Simulation summary

BaBi3 (Pm-3m, No. 221), (111) facet, 11.7 Å thick
functional: rev-vdW-DF2
remark: doubtful: it includes the strain energy of another functional's geometry
surface energy γ: 0.50 J/m2

Hf5MoRu4 (P4/mmm, No. 123)
functional: BEEF-vdW
calculated energy gap: 0.00 eV